First-principles data

compound	case	method	remark	isotropic hyperfine coupling constant of ¹⁷⁷Hf [MHz]	¹⁷⁷Hf anisotropic hyperfine parameter b (A∥ = a + 2b) [MHz]
monoclinic hafnium(IV) oxide	(C_{O} + Sn_{Hf}) complex, charge -1, spin 1/2, on the O site with 4 Hf at a mean 2.20 Å, about C1 symmetry, nucleus: Hf with 6 O at 2.06 to 2.27 Å and 1 C at 2.28 Å, 2.28 Å from the atom with the most spin	r2SCAN on HSE06 geometries	this charge is never the stable one; the isotropic part lacks core polarization	-18.1	-0.82